wurtzite AlN with Zn on 12.5% of the cation sites and Zr on 12.5% of the cation sites (stress-free, one quasi-random Al36Zn6Zr6N48 cell, uniform polarization reversal through the layered hexagonal structure) was studied in PBEsol (remark: the same calculation in r2SCAN+rVV10 missed its lab check; real films switch at far lower fields), where its intrinsic coercive field from the path's steepest slope (forward) equals 18.2 MV/cm and its intrinsic coercive field from the path's steepest slope (backward) equals 18.5 MV/cm. Ta- and N-doped o-HfO2 (Pca2₁), Ta on 6.25% of cation sites and N on 3.12% of anion sites (stress-free, one quasi-random Hf30Ta2O62N2 cell, uniform polarization reversal through the tetragonal structure) was studied in PBEsol (remark: the same calculation in r2SCAN+rVV10 missed its lab check; the tetragonal structure is distorted; real films switch at far lower fields), where its intrinsic coercive field from the path's steepest slope (forward) equals 18.2 MV/cm and its intrinsic coercive field from the path's steepest slope (backward) equals 20.4 MV/cm. AlN (wurtzite), B content 8.33% of cation sites ((0001) film at -1% biaxial strain, one quasi-random Al44B4N48 cell, uniform polarization reversal through the layered hexagonal structure) was studied in r²SCAN+rVV10 (remark: this method missed its lab check; real films switch at far lower fields), where its intrinsic coercive field from the path's steepest slope (forward) equals 40.8 MV/cm and its intrinsic coercive field from the path's steepest slope (backward) equals 40.9 MV/cm. Within PBEsol, polar orthorhombic (Pca21) Hf0.5Zr0.5O2 with Y on 3.12% of the cation sites, Ga on 3.12% of the cation sites and compensating vacancies on 1.56% of the O sites (stress-free, one quasi-random Hf15Zr15YGaO63 cell, uniform polarization reversal with oxygen crossing the cation planes, through Pbcm) (remark: the same calculation in r2SCAN+rVV10 missed its lab check; real films switch at far lower fields) is found to have an intrinsic coercive field from the path's steepest slope (forward) of 15.5 MV/cm and an intrinsic coercive field from the path's steepest slope (backward) of 15.4 MV/cm. Within r2SCAN, orthorhombic Pca2_1 Hf0.5Zr0.5O2 doped with Sn on 6.25% of the cation sites, with uncompensated vacancies on 1.56% of the O sites (stress-free, one quasi-random Hf15Zr15Sn2O63 cell, uniform polarization reversal with the polar and spacer layers swapping roles) (remark: the same calculation in r2SCAN+rVV10 missed its lab check; another path to the same state is lower; real films switch at far lower fields) is found to have an intrinsic coercive field from the path's steepest slope (forward) of 10.7 MV/cm and an intrinsic coercive field from the path's steepest slope (backward) of 9.3 MV/cm. cation-codoped polar orthorhombic Hf0.5Zr0.5O2 containing In (12.5% of cation sites) and Nb (12.5% of cation sites) (stress-free, one quasi-random Hf12Zr12In4Nb4O64 cell, uniform polarization reversal with oxygen crossing the cation planes, through Pbcm) was studied in r2SCAN (remark: the same calculation in r2SCAN+rVV10 missed its lab check; real films switch at far lower fields), where its intrinsic coercive field from the path's steepest slope (forward) equals 16.6 MV/cm and its intrinsic coercive field from the path's steepest slope (backward) equals 15.3 MV/cm. Within LDA, AlN (wurtzite), Gd content 16.7% of cation sites ((0001) film at +3% biaxial strain, one quasi-random Al40Gd8N48 cell, uniform polarization reversal through the layered hexagonal structure) (remark: the same calculation in r2SCAN+rVV10 missed its lab check; real films switch at far lower fields) is found to have an intrinsic coercive field from the path's steepest slope (forward) of 21.2 MV/cm and an intrinsic coercive field from the path's steepest slope (backward) of 21.1 MV/cm. Mg and Ti co-doped wurtzite AlN (4.17% and 4.17% of cation sites, respectively) (stress-free, one quasi-random Al44Mg2Ti2N48 cell, uniform polarization reversal through the layered hexagonal structure) was studied in LDA (remark: the same calculation in r2SCAN+rVV10 missed its lab check; real films switch at far lower fields), where its intrinsic coercive field from the path's steepest slope (forward) equals 23.4 MV/cm and its intrinsic coercive field from the path's steepest slope (backward) equals 23.1 MV/cm. Pca2₁ HfO2 with an uncompensated oxygen-vacancy concentration of 1.56% of the O sublattice ((111) film at +2% biaxial strain, Hf32O63 cell, uniform polarization reversal through the tetragonal structure) was studied in PBEsol (remark: the same calculation in r2SCAN+rVV10 missed its lab check; real films switch at far lower fields), where its intrinsic coercive field from the path's steepest slope (forward) equals 14.0 MV/cm and its intrinsic coercive field from the path's steepest slope (backward) equals 15.3 MV/cm. Within r2SCAN, Zn and Ti co-doped wurtzite GaN (8.33% and 8.33% of cation sites, respectively) (stress-free, one quasi-random Ga40Zn4Ti4N48 cell, uniform polarization reversal through the layered hexagonal structure) (remark: the same calculation in r2SCAN+rVV10 missed its lab check; real films switch at far lower fields) is found to have an intrinsic coercive field from the path's steepest slope (forward) of 32.8 MV/cm and an intrinsic coercive field from the path's steepest slope (backward) of 31.8 MV/cm. polar orthorhombic (Pca21) Hf0.5Zr0.5O2 with Y on 6.25% of the cation sites, Ce on 3.12% of the cation sites and compensating vacancies on 1.56% of the O sites (stress-free, one quasi-random Zr15Hf14Y2CeO63 cell, uniform polarization reversal through the tetragonal structure) was studied in r²SCAN+rVV10 (remark: this method missed its lab check; real films switch at far lower fields), where its intrinsic coercive field from the path's steepest slope (forward) equals 10.1 MV/cm and its intrinsic coercive field from the path's steepest slope (backward) equals 7.0 MV/cm. wurtzite GaN with Y on 50% of the cation sites (stress-free, one quasi-random Ga24Y24N48 cell, uniform polarization reversal through the layered hexagonal structure) was studied in r²SCAN+rVV10 (remark: this method missed its lab check; real films switch at far lower fields), where its intrinsic coercive field from the path's steepest slope (forward) equals 14.7 MV/cm and its intrinsic coercive field from the path's steepest slope (backward) equals 14.4 MV/cm. Ba-substituted polar orthorhombic HfO2 with Ba on 3.12% of cation sites and 1.56% of the O sites vacant to compensate it ((001) film at -2% biaxial strain, one quasi-random Hf31BaO63 cell, uniform polarization reversal with oxygen crossing the cation planes, through Pbcm) was studied in r²SCAN+rVV10 (remark: this method missed its lab check; real films switch at far lower fields), where its intrinsic coercive field from the path's steepest slope (forward) equals 21.8 MV/cm and its intrinsic coercive field from the path's steepest slope (backward) equals 20.2 MV/cm. Within LDA, polar orthorhombic (Pca21) HfO2 with Sr on 3.12% of the cation sites and compensating vacancies on 1.56% of the O sites ((001) film at +1% biaxial strain, one quasi-random Hf31SrO63 cell, uniform polarization reversal with the polar and spacer layers swapping roles) (remark: the same calculation in r2SCAN+rVV10 missed its lab check; real films switch at far lower fields) is found to have an intrinsic coercive field from the path's steepest slope (forward) of 21.7 MV/cm and an intrinsic coercive field from the path's steepest slope (backward) of 15.9 MV/cm. Sc-substituted polar orthorhombic Hf0.5Zr0.5O2 with Sc on 6.25% of cation sites and 1.56% of the O sites vacant to compensate it ((001) film at -1% biaxial strain, one quasi-random Hf15Zr15Sc2O63 cell, uniform polarization reversal through the tetragonal structure) was studied in r2SCAN (remark: the same calculation in r2SCAN+rVV10 missed its lab check; real films switch at far lower fields), where its intrinsic coercive field from the path's steepest slope (forward) equals 11.6 MV/cm and its intrinsic coercive field from the path's steepest slope (backward) equals 11.0 MV/cm. Within r²SCAN+rVV10, Al-substituted polar orthorhombic HfO2 with Al on 6.25% of cation sites and 1.56% of the O sites vacant to compensate it ((001) film at -3% biaxial strain, one quasi-random Hf30Al2O63 cell, uniform polarization reversal with the polar and spacer layers swapping roles) (remark: this method missed its lab check; real films switch at far lower fields) is found to have an intrinsic coercive field from the path's steepest slope (forward) of 13.2 MV/cm and an intrinsic coercive field from the path's steepest slope (backward) of 10.7 MV/cm. Within r2SCAN, Mg-substituted polar orthorhombic Hf0.5Zr0.5O2 with Mg on 3.12% of cation sites and 1.56% of the O sites vacant to compensate it (stress-free, one quasi-random Zr16Hf15MgO63 cell, uniform polarization reversal with the polar and spacer layers swapping roles) (remark: the same calculation in r2SCAN+rVV10 missed its lab check; another path to the same state is lower; real films switch at far lower fields) is found to have an intrinsic coercive field from the path's steepest slope (forward) of 14.2 MV/cm and an intrinsic coercive field from the path's steepest slope (backward) of 11.7 MV/cm. Within LDA, polar orthorhombic (Pca21) HfO2 with Zr on 25% of the cation sites, with the dopants filling adjacent cation planes in turn, normal to the polar phase's c axis (stress-free, Hf24Zr8O64 cell, uniform polarization reversal with the polar and spacer layers swapping roles) (remark: the same calculation in r2SCAN+rVV10 missed its lab check; another path to the same state is lower; real films switch at far lower fields) is found to have an intrinsic coercive field from the path's steepest slope (forward) of 22.0 MV/cm and an intrinsic coercive field from the path's steepest slope (backward) of 22.0 MV/cm. polar orthorhombic (Pca21) ZrO2 with Ce on 6.25% of the cation sites ((001) film at -2% biaxial strain, one quasi-random Zr30Ce2O64 cell, uniform polarization reversal with the polar and spacer layers swapping roles) was studied in LDA (remark: the same calculation in r2SCAN+rVV10 missed its lab check; real films switch at far lower fields), where its intrinsic coercive field from the path's steepest slope (forward) equals 9.5 MV/cm and its intrinsic coercive field from the path's steepest slope (backward) equals 9.5 MV/cm. wurtzite AlN with Zn on 18.8% of the cation sites and compensating vacancies on 6.25% of the N sites (stress-free, one quasi-random Al39Zn9N45 cell, uniform polarization reversal through the layered hexagonal structure) was studied in r2SCAN (remark: the same calculation in r2SCAN+rVV10 missed its lab check; real films switch at far lower fields), where its intrinsic coercive field from the path's steepest slope (forward) equals 29.7 MV/cm and its intrinsic coercive field from the path's steepest slope (backward) equals 27.8 MV/cm. Ga0.75Sc0.25N (wurtzite), In content 2.08% of cation sites (stress-free, one quasi-random Ga35Sc12InN48 cell, uniform polarization reversal through the layered hexagonal structure) was studied in PBEsol (remark: the same calculation in r2SCAN+rVV10 missed its lab check; real films switch at far lower fields), where its intrinsic coercive field from the path's steepest slope (forward) equals 23.6 MV/cm and its intrinsic coercive field from the path's steepest slope (backward) equals 23.5 MV/cm. Within LDA, Be and Sn co-doped wurtzite GaN (16.7% and 16.7% of cation sites, respectively) (stress-free, one quasi-random Ga32Be8Sn8N48 cell, uniform polarization reversal through the layered hexagonal structure) (remark: the same calculation in r2SCAN+rVV10 missed its lab check; real films switch at far lower fields) is found to have an intrinsic coercive field from the path's steepest slope (forward) of 33.3 MV/cm and an intrinsic coercive field from the path's steepest slope (backward) of 32.7 MV/cm. Within r2SCAN, Ca and Ge co-doped wurtzite AlN (8.33% and 8.33% of cation sites, respectively) (stress-free, one quasi-random Al40Ca4Ge4N48 cell, uniform polarization reversal through the layered hexagonal structure) (remark: the same calculation in r2SCAN+rVV10 missed its lab check; real films switch at far lower fields) is found to have an intrinsic coercive field from the path's steepest slope (forward) of 34.5 MV/cm and an intrinsic coercive field from the path's steepest slope (backward) of 34.0 MV/cm. wurtzite Al0.67Sc0.33N with La on 12.5% of the cation sites (stress-free, one quasi-random Al26Sc16La6N48 cell, uniform polarization reversal through the layered hexagonal structure) was studied in LDA (remark: the same calculation in r2SCAN+rVV10 missed its lab check; real films switch at far lower fields), where its intrinsic coercive field from the path's steepest slope (forward) equals 15.8 MV/cm and its intrinsic coercive field from the path's steepest slope (backward) equals 17.1 MV/cm. Al0.75Sc0.25N (wurtzite), Gd content 2.08% of cation sites (stress-free, one quasi-random Al35Sc12GdN48 cell, uniform polarization reversal through the layered hexagonal structure) was studied in r²SCAN+rVV10 (remark: this method missed its lab check; real films switch at far lower fields), where its intrinsic coercive field from the path's steepest slope (forward) equals 18.0 MV/cm and its intrinsic coercive field from the path's steepest slope (backward) equals 17.0 MV/cm. polar orthorhombic (Pca21) Hf0.5Zr0.5O2 with Ti on 12.5% of the cation sites (stress-free, one quasi-random Hf14Zr14Ti4O64 cell, uniform polarization reversal with oxygen crossing the cation planes, through Pbcm) was studied in r²SCAN+rVV10 (remark: this method missed its lab check; real films switch at far lower fields), where its intrinsic coercive field from the path's steepest slope (forward) equals 13.4 MV/cm and its intrinsic coercive field from the path's steepest slope (backward) equals 13.4 MV/cm. wurtzite AlN with Zn on 33.3% of the cation sites and Ta on 16.7% of the cation sites (stress-free, one quasi-random Al24Zn16Ta8N48 cell, uniform polarization reversal through the layered hexagonal structure) was studied in r2SCAN (remark: the same calculation in r2SCAN+rVV10 missed its lab check; real films switch at far lower fields), where its intrinsic coercive field from the path's steepest slope (forward) equals 14.4 MV/cm and its intrinsic coercive field from the path's steepest slope (backward) equals 17.1 MV/cm. Within r²SCAN+rVV10, Pca2_1 ZrO2:Al with 6.25% Al on the cation sublattice and 1.56% compensating plus 1.56% uncompensated V_O on the O sublattice (stress-free, one quasi-random Zr30Al2O62 cell, uniform polarization reversal with the polar and spacer layers swapping roles) (remark: this method missed its lab check; real films switch at far lower fields) is found to have an intrinsic coercive field from the path's steepest slope (forward) of 6.5 MV/cm and an intrinsic coercive field from the path's steepest slope (backward) of 1.7 MV/cm. Pca2₁ HfO2 with an uncompensated oxygen-vacancy concentration of 3.12% of the O sublattice ((001) film at 0% biaxial strain, Hf32O62 cell, uniform polarization reversal with oxygen crossing the cation planes, through Pbcm) was studied in r²SCAN+rVV10 (remark: this method missed its lab check; real films switch at far lower fields), where its intrinsic coercive field from the path's steepest slope (forward) equals 16.2 MV/cm and its intrinsic coercive field from the path's steepest slope (backward) equals 16.2 MV/cm. Within r2SCAN, Ni-substituted polar orthorhombic HfO2 with Ni on 6.25% of cation sites and 3.12% of the O sites vacant to compensate it (stress-free, one quasi-random Hf30Ni2O62 cell, uniform polarization reversal with oxygen crossing the cation planes, through Pbcm) (remark: the same calculation in r2SCAN+rVV10 missed its lab check; real films switch at far lower fields) is found to have an intrinsic coercive field from the path's steepest slope (forward) of 29.1 MV/cm and an intrinsic coercive field from the path's steepest slope (backward) of 17.2 MV/cm. Within LDA, Ca-substituted polar orthorhombic ZrO2 with Ca on 3.12% of cation sites and 1.56% of the O sites vacant to compensate it ((001) film at +1% biaxial strain, one quasi-random Zr31CaO63 cell, uniform polarization reversal through the tetragonal structure) (remark: the same calculation in r2SCAN+rVV10 missed its lab check; real films switch at far lower fields) is found to have an intrinsic coercive field from the path's steepest slope (forward) of 7.8 MV/cm and an intrinsic coercive field from the path's steepest slope (backward) of 6.0 MV/cm. Within PBEsol, polar orthorhombic (Pca21) Hf0.5Zr0.5O2 with Ga on 12.5% of the cation sites and Ta on 12.5% of the cation sites (stress-free, one quasi-random Hf12Zr12Ga4Ta4O64 cell, uniform polarization reversal with the polar and spacer layers swapping roles) (remark: the same calculation in r2SCAN+rVV10 missed its lab check; another path to the same state is lower; real films switch at far lower fields) is found to have an intrinsic coercive field from the path's steepest slope (forward) of 7.3 MV/cm and an intrinsic coercive field from the path's steepest slope (backward) of 6.1 MV/cm.